First-principles data

rMS-RPBEl run on monoclinic Cd2Hg3Zn2Te7 (space group Cm), substitutional Bi on the Te site (site 3 of 7), 1 of 21 replaced (remark: doubtful: it includes the strain energy of another functional's geometry) finished: substitution energy = 1.5 eV
PBEsol run on tetragonal BaAu3Si (space group I4mm), substitutional Li on the Au site (9-fold site), 1 of 15 replaced finished: substitution energy = 0.0 eV